r²SCAN run on •C≡C3 dangling-bond defect centered on a top-layer Si site near the SiO2/4H-SiC{0001} interface (model 4), 0.9 Å into the 4H-SiC from interface 1, the Si face, (0001), of 4H-SiC against SiO2, total charge 0, reaction: C• + HF → C-F + H (remark: one path at one site in one model; not checked against measurements) finished: E_a (forward) = 2.49 eV, E_TS − E_FS = 0.78 eV, energy of reaction (final minus initial state) = 1.71 eV